r2SCAN run on Cd₅S₆Zn (space group Pm), neutral S vacancy defect (site 2 of 6), 24 atoms/cell finished: mean outward shift of the defect site's first shell of neighbours = -0.264 Å, largest shift of a host atom = 0.625 Å
r2SCAN run on AgAlY(11-20) surface (space group P-6m2), thickness t = 9.1 Å finished: mean distance to the nearest neighbour = 2.786 Å, shortest distance between two atoms = 2.620 Å
HISS+SOC run on Bi₂In₃SbTe₉ (space group Cm), two-dimensional structure, 1-layer-thick film (remark: doubtful) finished: electron affinity = 4.94 eV
rMS-RPBEl run on AgMgZr(101) surface (space group P4/nmm), thickness t = 12.6 Å (remark: doubtful: it includes the strain energy of another functional's geometry) finished: surface energy = 1.36 J/m²
vdW-DF-cx run on Al₆CuRu₇ (space group P4/mmm) finished: density of states within about 0.4 eV of the Fermi level = 0.895 states/eV per atom
LDA run on Br₂CaClIn (space group Cmcm), neutral Br vacancy defect, 30 atoms/cell finished: net spin moment of the cell = 0.999 μB, largest spin moment on one atom = 0.098 μB
EAM (force field) run on Fe₂PdPt₅ (space group I4/mmm) (remark: not the ground state) finished: bulk modulus = 270 GPa
r2SCAN run on CuPd₆Zn₂(100) surface (space group Fmmm), thickness t = 4.0 Å finished: surface energy = 1.66 J/m²
vdW-DF3-opt1 run on N₄NbZr₄(100) surface (space group I4/m), thickness t = 3.5 Å (remark: doubtful: it includes the strain energy of another functional's geometry) finished: surface energy = 2.40 J/m²
CAM-B3LYP run on Al₆Co₆Li₆Nb₄TaV (space group P1) finished: volume = 12.9 Å³ per atom
N12 run on Rh₂Zn (space group I4/mmm), In on the Zn site, 1 in every 9 substituted (remark: doubtful: it includes the strain energy of another functional's geometry) finished: substitution energy = 0.12 eV
PBEsol+DMFT run on La₂RuSi (space group R3m) finished: largest lasting moment of a d shell in the paramagnet = 0.065 μB, largest instantaneous moment of a d shell = 1.479 μB
HSE12s run on AlSbTe₃ (space group P2₁/m) finished: calculated band gap = 0.23 eV
HSE06+D3 run on CdI2-type silicon disulfide, two-dimensional structure, 1-layer-thick film finished: ionization potential = 7.03 eV
r2SCAN run on Ga₅HfMg₂(100) surface (space group I4/mmm), thickness t = 6.0 Å finished: work function = 4.05 eV
LDA run on silver(II,III) oxide(010) surface (space group P2₁/c), thickness t = 4.6 Å (remark: doubtful: it includes the strain energy of another functional's geometry) finished: surface energy = 1.25 J/m²
LDA run on 1T-palladium diselenide(11-20) surface, thickness t = 7.5 Å finished: calculated band gap = 0.00 eV [measured: PdSe2 (orthorhombic, Pbca): band gap = 0.4 eV (polycrystal, thermal gap, p-type)]
r2SCAN run on potassium silver carbonate (space group Pcca), neutral interstitial O, 24 atoms/cell finished: largest shift of a host atom = 0.374 Å
AM05 run on full-Heusler Pd₂ScSn, Ta on the Sc site, 1 in every 8 substituted (remark: doubtful: it includes the strain energy of another functional's geometry) finished: substitution energy = 2.08 eV
PET-OMat-S (machine-learned potential) run on Ca₄LaTe₈Y₃ (space group R-3m), S on the Te site (next to 3 Ca, 1 La and 2 Y), 1 in every 16 substituted finished: substitution energy = -0.82 eV
PBEsol run on CuNbRu (space group I4mm) finished: density of states within about 0.2 eV of the Fermi level = 0.717 states/eV per atom, mean Fermi velocity = 2.081 10⁵ m/s, shear modulus (Hill average) = 61.04 GPa, Young's modulus (Hill average) = 167.7 GPa, elastic constant C11 = 261.6 GPa, elastic constant C12 = 238.0 GPa
HISS+SOC run on Ba2PN3 (space group P-1) finished: calculated band gap = 3.42 eV
HSE06 run on Fe₄Pd₄Rh(110) surface (space group I4/mmm), thickness t = 11.2 Å finished: calculated band gap = 0.00 eV
PBEsol run on PdAu2Ag5 (space group Pbam), neutral Pd-on-Au antisite, 32-atom cell, from the pure elements finished: defect formation energy = 0.02 eV